Calculated properties

## AsO⁻ + Cl dissociation channel of electron attachment to an isolated AsOCl molecule
ωB97M-V//ωB97X-D3(BJ) results
remark: not checked against measurements
thermochemical threshold energy at 0 K: 2.16 eV

## gas-phase dissociative electron attachment e⁻ + BMe2(PH3) → BMe(PH3) + CH3⁻
PBE0-D3(BJ)//ωB97X-D3(BJ) results
remark: not checked against measurements; a ground state's spin is unsure
thermochemical threshold energy at 0 K: 3.91 eV

## the gas-phase dissociative electron attachment e⁻ + ZnH(NMe2) → Zn(NMe2)⁻ + H
CCSD(T)//ωB97X-D3(BJ) results
remark: not checked against measurements
thermochemical threshold energy at 0 K: 2.10 eV

## Ru(O)H₂⁻ + O dissociation channel of electron attachment to an isolated RuO₂H₂ molecule
CCSD(T)//ωB97X-D3(BJ) results
remark: not checked against measurements; some of this molecule's thresholds have a large triples correction
thermochemical threshold energy at 0 K: 3.95 eV